With MACE-MPA-0 (machine-learned potential), we obtain for Fe12Pt2SiGe [I4/mmm] a formation energy of -0.1 eV/atom.

With WC, we obtain for a substitutional Zn impurity at the Sn site (Zn_Sn) in hexagonal SnCdLi [#194] (25% Zn doping) a density of states within about 0.4 eV of the Fermi level of 0.220 states/eV per atom.

Calculations on the tetragonal Al2NiTa(100) surface [#119] (9.4 Å thick film) with DFT-PBE yield a work function of 4.4 eV.

With revPBE, we obtain for the (001) surface of TiSiGe [P2/c] (6.3 Å film) (remark: doubtful: it includes the strain energy of another functional's geometry) a surface energy of 1.5 J/m2.

With DFT-r2SCAN, we obtain for the AuCd-type IrMo(001) surface (19.2 Å thick film) a mean distance to the nearest neighbour of 2.706 Å, a distance between the film's outermost nuclei of 17.43 Å and a shortest distance between two atoms of 2.683 Å.

Calculations on Zn4Sn2SiGeN8 [P1] with DFT-PBEsol yield a hole mass (harmonic mean over directions) of 0.441 m_e and an energy of mixing from Zn2SnSiN4 and Zn2SnGeN4 in the Pc structure of 2.281 meV/atom.

With DFT (LDA), we obtain for a free-standing 2D crystal of rhombohedral BiSbTe3 [#166] (1L) a formation energy of -0.1 eV/atom.

With HSE06@PBE, we obtain for a sheet of WSSe [P-3m1] (4 layers) an ionization potential of 4.6 eV.

With DFT-r2SCAN, we obtain for a substitutional S impurity at the N site (S_N) (site 4 of 6) in monoclinic Al3B5N8 [#8] (on 1 of 16 sublattice sites) (remark: doubtful: it includes the strain energy of another functional's geometry) a substitution energy of 5.6 eV.

Calculations on rhombohedral ZnGeBr6 [#146] with HSE06@PBE yield a calculated band gap of 2.3 eV.

Calculations on the (010) surface of BaSrCuO3 [Imm2] (8.0 Å film) with DFT (LDA) yield a surface energy of 0.9 J/m2.

Calculations on a neutral In vacancy (V_In) in a sheet of InBiSe3 (35-atom supercell, elemental reference states) with DFT-r2SCAN (remark: doubtful: it includes the strain energy of another functional's geometry) yield a formation energy of 4.6 eV.